Computed values

[DFT (PBEsol)] Ag2Ga2STe3 in P1: V/N = 27.3 Å^3/atom
[r2SCAN meta-GGA] bcc lanthanum: ρ_calc = 6.028 g cm⁻³, avg. NN distance r_NN = 3.677 Å, unit-cell edge length a = 4.246 Å, La-site bond length averaged over the 8 nearest neighbours = 3.677 Å; vs experiment: density 5.97 g/cm³ (γ, higher allotrope, not at 20 C), a = 4.26 Å (γ (bcc), above 865 °C)
[SCAN+rVV10] monoclinic Cd₃Y₄Fe₂ in No. 10, no spin (remark: doubtful: it includes the strain energy of another functional's geometry): energy relative to the ferromagnetically initialized state = 418.3 meV per Fe atom
[DFT (PBEsol)] rhombohedral RbYBiH in No. 160, on the lattice of RbInBiH: c33 = 41.16 GPa, c44 = 12.18 GPa, Poisson's ratio from the Hill-averaged bulk and shear moduli = 0.389, v_L (polycrystal) = 2.632 km s⁻¹, transverse wave speed c_T in a polycrystalline solid = 1.121 km s⁻¹, elastic Debye temperature θ_D = 119.7 K
[DFT (PBEsol)] tetragonal GaAsS₄ in No. 82: c33 = 41.02 GPa, c44 = 23.84 GPa, Poisson's ratio from the Hill-averaged bulk and shear moduli = 0.222, v_L (polycrystal) = 3.432 km s⁻¹, transverse wave speed c_T in a polycrystalline solid = 2.051 km s⁻¹, elastic Debye temperature θ_D = 236.8 K
[SevenNet-0 (machine-learned potential)] monoclinic YScO₄ in No. 8, +1% biaxial strain in the (001) plane: E(ε) − E(0) = 1.483 meV per atom, avg. in-plane stress (+ = tension) = 1.960 GPa
[r2SCAN meta-GGA] tetragonal MnFe₃Se₄ in No. 111: magnetization M = 0.12 Bohr magnetons per atom
[LDA (VWN)] orthorhombic MgCd₃O₄ in No. 65, Cmmm order: computed band gap E_g = 0.00 eV
[HSEsol] ZnIn2SnSb4 in Fmm2: computed band gap E_g = 0.25 eV
[r2SCAN meta-GGA] rhombohedral Na₄AgI₅ in No. 166: computed band gap E_g = 3.27 eV
[r2SCAN meta-GGA] orthorhombic Lu₂Sc₆SbAs₇ in No. 44, +1% uniaxial strain along [010]: V/N = 21.9 Å^3/atom
[HSE06+D3(BJ)] C10H14O4Pt in P-1, at 4 GPa: computed band gap E_g = 3.37 eV